{"compound": "As2Se3 in non-crystalline form", "system": "reaction As-Se + HF → As-F + H-Se of one molecule with one As-Se bond, at one typical 2.41 Å bond of the attacked AsSe3 unit, leaving Se shared by 2 As with a bond angle of 94°, molecule adjacent prior to reaction", "method": "r2SCAN+rVV10", "remark": "a learned potential made the glass", "distance of the departing selenium atom from the attacked arsenic atom [Å]": 2.42, "As···F separation of the attacked centre and the guest molecule's F [Å]": 3.19, "distance between the attacking molecule's fluorine and the transferring hydrogen [Å]": 0.96, "Se···H distance (leaving atom to transferred atom) [Å]": 3.50}